DFT (PBE) run on Pb₂Sn₂S₃Se (R3m, rhombohedral), +5.4% shear strain between [0001] and [1-100] finished: me* = 0.29 m_0
optB86b-vdW run on potassium lanthanum zirconium oxide (KLaZr₂O₆) (Pmm2, orthorhombic) finished: me* = 0.80 m_0
DFT (PBEsol) run on Mg2SnCdO4 (I4mm) finished: me* = 0.28 m_0
DFT (PBE) run on InGa2P3 (Cm), +2.25% uniaxial strain along [100], other dimensions held finished: me* = 0.10 m_0